DFT results

## monoclinic palladium(II) selenite (PdSeO$_3$) (space group P2$_1$/m, monoclinic)
r2SCAN+rVV10 results
bulk modulus: 30 GPa

## trigonal GdLiMg$_2$Mo$_6$O$_{16}$ (space group P3m1, trigonal)
r2SCAN+U results
magnetic moment: 0.00 μB per atom

## α-ferric orthophosphate (space group P3$_1$21, trigonal)
HSE06 results
theoretical least direct gap: 4.25 eV
density: 2.86 g/cm³
energy above competing phases: -53 meV/atom
experiment: density 3.02 g/cm³ (α, trigonal)

## Ag3Al5S9 (space group Cc), (010) surface
r2SCAN+rVV10 results
surface energy: 0.32 J/m²

## tetragonal ordered Hf$_{0.5}$Zr$_{0.5}$N (space group P4/mmm, tetragonal)
r²SCAN results
volume: 11.8 Å³ per atom

## orthorhombic AgAsMnO$_4$ (space group Pnma, orthorhombic)
r2SCAN+U+rVV10 results
bulk modulus: 108 GPa

## trigonal Ba$_3$Nb$_2$O$_9$V (space group P$\bar{3}$m1, trigonal)
r²SCAN results
volume: 13.6 Å³ per atom

## orthorhombic AcClS (201) surface (space group Pnma, orthorhombic)
r2SCAN+rVV10 results
surface energy: 0.68 J/m²